Computed values

DFT (r2SCAN) gives the (001) surface of Ni8Te (I4/mmm) (7.2 Å film) a near-Fermi-level density of states (DOS, window half-width ≈ 0.2 eV) of 1.125 states/eV per atom, a near-E_F spin polarization of -56.31 % and a maximum local spin moment of 0.642 Bohr magnetons.